First-principles data

With r²SCAN, we obtain for CaPdSn2 (Cmcm) a total magnetic moment per atom of 0.00 μB/atom.
With r²SCAN, we obtain for CrB-type YbSi (Cmcm) a total magnetic moment per atom of 0.00 μB/atom.
With r²SCAN+rVV10, we obtain for Sc2BiO (P63/mmc) a total magnetic moment per atom of 0.00 μB/atom.
With r²SCAN, we obtain for Nb8FeRh23 (P4/mmm) a total magnetic moment per atom of 0.00 μB/atom.
With r²SCAN, we obtain for Sc2Mg3Co (P4/mmm) a total magnetic moment per atom of 0.00 μB/atom.
With r²SCAN, we obtain for Co2Al2Si (P-3m1) a total magnetic moment per atom of 0.00 μB/atom.
With r²SCAN, we obtain for Cu2ZnSiSeS3 (P1) a total magnetic moment per atom of 0.00 μB/atom.
Calculations on rubidium tetraperoxoniobate (I-42m) with r²SCAN+rVV10 yield a total magnetic moment per atom of 0.00 μB/atom.
With r²SCAN+rVV10, we obtain for W11MoO36 (P1) a total magnetic moment per atom of 0.00 μB/atom.
Calculations on ordered Hg0.75Cd0.25Se (Pmn21) with r²SCANh yield a total magnetic moment per atom of 0.00 μB/atom.
With r²SCAN, we obtain for Nd3CuGe3 (C2/m) (remark: 4f moments left out) a total magnetic moment per atom of 0.00 μB/atom.
With r²SCAN, we obtain for Ag7FeCr8Zr8S32 (Fmm2) (remark: the magnetic order is undecided) a total magnetic moment per atom of 0.00 μB/atom.